First-principles data

compound	system	theory	remark	result
V_O defect in the interface region of Al₂O₃ on In₀.₅Ga₀.₅As(110)	0.8 Å into the amorphous Al2O3 from interface 2, the lower (110) face of In0.5Ga0.5As against Al2O3, at a site bonded to 2 Al + 1 Ga	HISS	one site in one model; one charge is only metastable; includes a wider rearrangement of the stack; not converged with the cell's size; the same calculation in HSE06 missed its lab check	thermodynamic charge-state transition energy (-1/-2) from the valence band top of In₀.₅Ga₀.₅As 1.32 eV
an As vacancy with added H near the interface of pseudomorphic In0.5Ga0.5As on InP(001)	0.8 Å into the In0.5Ga0.5As from interface 1	HSE	one site in one model; its depth differs with its charge; this method missed its lab check	thermodynamic charge-state transition energy (+2/0) from the valence band top of In₀.₅Ga₀.₅As 0.16 eV